Simulation summary

At the MACE-MPA-0 (machine-learned potential) level, FeMn₂Ta₃ [P4/mmm] shows a G_Hill of 103.8 GPa, an E_VRH of 272.9 GPa, an elastic constant C11 of 408.3 GPa, an elastic constant C12 of 168.2 GPa, an elastic constant C13 of 165.4 GPa and an elastic constant C33 of 397.0 GPa.
At the GGA-PBEsol level, ordered Cs₀.₂Rb₀.₈Cl [Immm] shows a G_Hill of 7.92 GPa, an E_VRH of 20.40 GPa, a frequency of the highest optical mode at Γ in the computed cell of 149.6 cm⁻¹, a Voigt-Reuss-Hill Poisson ratio ν_VRH of 0.287, a longitudinal wave velocity of the polycrystalline aggregate of 2.982 km/s and a transverse sound velocity vt of the polycrystalline aggregate of 1.629 km/s.
According to PET-MAD-S 1.6 (machine-learned potential), AlGaNb2O8 [Cm] has a G_Hill of 71.00 GPa, an E_VRH of 188.0 GPa, a Voigt-Reuss-Hill Poisson ratio ν_VRH of 0.324, a longitudinal wave velocity of the polycrystalline aggregate of 7.625 km/s, a transverse sound velocity vt of the polycrystalline aggregate of 3.892 km/s and a Debye temperature from elastic constants of 565.2 K.
According to PET-OMAD-S (machine-learned potential), InBaGeH [P3m1] has a G_Hill of 27.88 GPa, an E_VRH of 67.66 GPa, an elastic constant C11 of 95.30 GPa, an elastic constant C12 of 27.85 GPa, an elastic constant C13 of 22.30 GPa and an elastic constant C33 of 44.49 GPa.
At the PET-MAD-S 1.6 (machine-learned potential) level, Al₂Ga₂PN₃ [Pmm2] shows a G_Hill of 90.45 GPa, an E_VRH of 227.7 GPa, a Voigt-Reuss-Hill Poisson ratio ν_VRH of 0.259, a Vickers hardness (empirical model) of 13.66 GPa, a longitudinal wave velocity of the polycrystalline aggregate of 8.009 km/s and a transverse sound velocity vt of the polycrystalline aggregate of 4.570 km/s.
According to MACE-MPA-0 (machine-learned potential), ordered Mg₀.₄Zn₀.₆O [Imm2] has a G_Hill of 44.55 GPa, an E_VRH of 119.5 GPa, a Voigt-Reuss-Hill Poisson ratio ν_VRH of 0.341, a longitudinal wave velocity of the polycrystalline aggregate of 6.493 km/s, a transverse sound velocity vt of the polycrystalline aggregate of 3.192 km/s and a Debye temperature from elastic constants of 461.9 K.
At the MACE-MPA-0 (machine-learned potential) level, Zn₃MgS₃Te [Pmn2₁] shows a G_Hill of 24.25 GPa, an E_VRH of 63.76 GPa, a Voigt-Reuss-Hill Poisson ratio ν_VRH of 0.314, a longitudinal wave velocity of the polycrystalline aggregate of 4.739 km/s, a transverse sound velocity vt of the polycrystalline aggregate of 2.466 km/s and a Debye temperature from elastic constants of 288.4 K.
According to GGA-PBEsol, half-Heusler LuNiSb [F-43m] (at 2 GPa) has a G_Hill of 71.00 GPa, an E_VRH of 177.0 GPa, an elastic constant C11 of 227.1 GPa, an elastic constant C12 of 60.94 GPa and an elastic constant C44 of 63.93 GPa.
At the PET-OMat-S (machine-learned potential) level, GaZnBa [C2/m] shows a G_Hill of 12.00 GPa, an E_VRH of 31.45 GPa, a Voigt-Reuss-Hill Poisson ratio ν_VRH of 0.310, a longitudinal wave velocity of the polycrystalline aggregate of 2.788 km/s, a transverse sound velocity vt of the polycrystalline aggregate of 1.463 km/s and a Debye temperature from elastic constants of 162.6 K.
At the PET-MAD-S 1.6+D3(BJ) (machine-learned potential) level, YPdP [F-43m] shows a G_Hill of 27.79 GPa, an E_VRH of 78.49 GPa, an elastic constant C11 of 174.0 GPa, an elastic constant C12 of 135.7 GPa, an elastic constant C44 of 35.68 GPa and a Voigt-Reuss-Hill Poisson ratio ν_VRH of 0.412.
At the PET-OMAD-S (machine-learned potential) level, Cd₂GeSiAs₄ [I4̄] shows a G_Hill of 28.66 GPa, an E_VRH of 74.40 GPa, an elastic constant C11 of 90.04 GPa, an elastic constant C12 of 49.89 GPa, an elastic constant C13 of 48.29 GPa and an elastic constant C33 of 80.66 GPa.
According to PET-OMAD-S (machine-learned potential), TaRbSI₂Cl₂ [C2] has a G_Hill of 5.39 GPa, an E_VRH of 13.19 GPa, a frequency of the highest optical mode at Γ in the computed cell of 438.8 cm⁻¹, a Voigt-Reuss-Hill Poisson ratio ν_VRH of 0.223, a longitudinal wave velocity of the polycrystalline aggregate of 1.863 km/s and a transverse sound velocity vt of the polycrystalline aggregate of 1.112 km/s.
According to PET-OMAD-S (machine-learned potential), Al₃InZn [Cm] (remark: doubtful) has a G_Hill of 20.21 GPa, an E_VRH of 54.63 GPa, a Voigt-Reuss-Hill Poisson ratio ν_VRH of 0.351, a longitudinal wave velocity of the polycrystalline aggregate of 4.408 km/s, a transverse sound velocity vt of the polycrystalline aggregate of 2.111 km/s and a Debye temperature from elastic constants of 264.3 K.
At the GGA-PBEsol level, CaPdTe [I41md] shows a G_Hill of 17.69 GPa, an E_VRH of 48.81 GPa, an elastic constant C11 of 89.55 GPa, an elastic constant C12 of 42.42 GPa, an elastic constant C13 of 55.90 GPa and an elastic constant C33 of 141.7 GPa.
At the GGA-PBEsol level, ordered Cd₀.₆Hg₀.₄Te [R3m] shows a G_Hill of 14.03 GPa, an E_VRH of 37.85 GPa, an elastic constant C11 of 64.51 GPa, an elastic constant C12 of 32.40 GPa, an elastic constant C13 of 28.09 GPa and an elastic constant C33 of 68.00 GPa.
At the PET-OMat-S (machine-learned potential) level, ordered YAs₀.₇₅Sb₀.₂₅ [Cmmm] shows a G_Hill of 43.52 GPa, an E_VRH of 108.0 GPa, a Voigt-Reuss-Hill Poisson ratio ν_VRH of 0.241, a longitudinal wave velocity of the polycrystalline aggregate of 4.774 km/s, a transverse sound velocity vt of the polycrystalline aggregate of 2.788 km/s and a Debye temperature from elastic constants of 310.6 K.
According to SevenNet-0 (machine-learned potential), Cu₂ScCaSi₂ [P3̄m1] has a G_Hill of 33.73 GPa, an E_VRH of 87.97 GPa, an elastic constant C11 of 156.1 GPa, an elastic constant C12 of 64.73 GPa, an elastic constant C13 of 48.52 GPa and an elastic constant C33 of 81.29 GPa.
At the GGA-PBEsol level, NiK₂Cl₄ [P4/mmm] shows a G_Hill of 8.97 GPa, an E_VRH of 22.41 GPa, an elastic constant C11 of 31.63 GPa, an elastic constant C12 of 4.10 GPa, an elastic constant C13 of 8.93 GPa and an elastic constant C33 of 26.44 GPa.
According to PET-OMAD-S (machine-learned potential), Al₃NbTi₂ [Cmmm] has a G_Hill of 63.95 GPa, an E_VRH of 161.7 GPa, a Voigt-Reuss-Hill Poisson ratio ν_VRH of 0.264, a longitudinal wave velocity of the polycrystalline aggregate of 6.535 km/s, a transverse sound velocity vt of the polycrystalline aggregate of 3.699 km/s and a Debye temperature from elastic constants of 486.4 K.
At the PBE0 level, Al₃InP₂Sb₂ [Cmm2] shows a G_Hill of 37.05 GPa, an E_VRH of 93.88 GPa, a Voigt-Reuss-Hill Poisson ratio ν_VRH of 0.267, a Vickers hardness (empirical model) of 5.595 GPa, a longitudinal wave velocity of the polycrystalline aggregate of 5.375 km/s and a transverse sound velocity vt of the polycrystalline aggregate of 3.031 km/s.
According to MACE-MPA-0 (machine-learned potential), HfCa₆Se₈ [Fm3̄m] has a G_Hill of 28.00 GPa, an E_VRH of 68.76 GPa, an elastic constant C11 of 88.76 GPa, an elastic constant C12 of 18.74 GPa, an elastic constant C44 of 24.11 GPa and a frequency of the highest optical mode at Γ in the computed cell of 247.8 cm⁻¹.
According to MACE-MPA-0 (machine-learned potential), HgSr₂O₃ [R3̄m] has a G_Hill of 23.05 GPa, an E_VRH of 61.91 GPa, an elastic constant C11 of 95.47 GPa, an elastic constant C12 of 39.75 GPa, an elastic constant C13 of 40.61 GPa and an elastic constant C33 of 181.4 GPa.
According to PET-OMAD-S (machine-learned potential), IrNb₃ [Pm3̄n] has a G_Hill of 85.28 GPa, an E_VRH of 224.8 GPa, an elastic constant C11 of 358.0 GPa, an elastic constant C12 of 129.7 GPa, an elastic constant C44 of 70.07 GPa and a Voigt-Reuss-Hill Poisson ratio ν_VRH of 0.318.
At the GGA-PBEsol level, InAl₂YO₆ [R3̄] shows a G_Hill of 77.15 GPa, an E_VRH of 198.3 GPa, an elastic constant C11 of 318.0 GPa, an elastic constant C12 of 115.2 GPa and an elastic constant C13 of 73.55 GPa.
At the HSE level, ordered ZrTe₀.₇₅Se₀.₂₅ [C2] shows a G_Hill of 63.69 GPa, an E_VRH of 160.6 GPa, a Voigt-Reuss-Hill Poisson ratio ν_VRH of 0.261, a longitudinal wave velocity of the polycrystalline aggregate of 5.118 km/s, a transverse sound velocity vt of the polycrystalline aggregate of 2.912 km/s and a Debye temperature from elastic constants of 339.6 K.
At the PET-OMat-S (machine-learned potential) level, potassium azide (KN₃) [R3̄m] shows a G_Hill of 4.89 GPa, an E_VRH of 13.35 GPa, a Voigt-Reuss-Hill Poisson ratio ν_VRH of 0.364, a longitudinal wave velocity of the polycrystalline aggregate of 3.807 km/s, a transverse sound velocity vt of the polycrystalline aggregate of 1.759 km/s and a Debye temperature from elastic constants of 212.9 K.
According to GGA-PBEsol, AlInAsBi [Pmm2] has a G_Hill of 22.80 GPa, an E_VRH of 59.21 GPa, a Voigt-Reuss-Hill Poisson ratio ν_VRH of 0.299, a longitudinal wave velocity of the polycrystalline aggregate of 3.658 km/s, a transverse sound velocity vt of the polycrystalline aggregate of 1.960 km/s and a Debye temperature from elastic constants of 210.2 K.
At the PET-OMat-S (machine-learned potential) level, SnAg₂BeS₄ [I4̄2m] shows a G_Hill of 23.66 GPa, an E_VRH of 62.65 GPa, an elastic constant C11 of 74.42 GPa, an elastic constant C12 of 50.70 GPa, an elastic constant C13 of 48.37 GPa and an elastic constant C33 of 92.01 GPa.
According to PBEsol+SOC, NaSnH [P21/m] has a G_Hill of 12.35 GPa, an E_VRH of 30.80 GPa, a Voigt-Reuss-Hill Poisson ratio ν_VRH of 0.247, a longitudinal wave velocity of the polycrystalline aggregate of 3.120 km/s, a transverse sound velocity vt of the polycrystalline aggregate of 1.808 km/s and a Debye temperature from elastic constants of 216.8 K.
According to r²SCAN, GaAl2Sb3 [C2221] has a G_Hill of 33.01 GPa, an E_VRH of 82.53 GPa, a Voigt-Reuss-Hill Poisson ratio ν_VRH of 0.250, a Vickers hardness (empirical model) of 4.985 GPa and a longitudinal wave velocity of the polycrystalline aggregate of 4.634 km/s.
At the Stillinger-Weber (force field) level, ZnHgCd₂S₄ [P3m1] shows a G_Hill of 35.79 GPa, an E_VRH of 92.38 GPa, an elastic constant C11 of 124.6 GPa, an elastic constant C12 of 48.75 GPa, an elastic constant C13 of 46.30 GPa and an elastic constant C33 of 129.8 GPa.
According to PET-OMat-S (machine-learned potential), Al₂CuCo [Imm2] has a G_Hill of 43.69 GPa, an E_VRH of 118.7 GPa, a Voigt-Reuss-Hill Poisson ratio ν_VRH of 0.358, a longitudinal wave velocity of the polycrystalline aggregate of 5.817 km/s, a transverse sound velocity vt of the polycrystalline aggregate of 2.734 km/s and a Debye temperature from elastic constants of 394.4 K.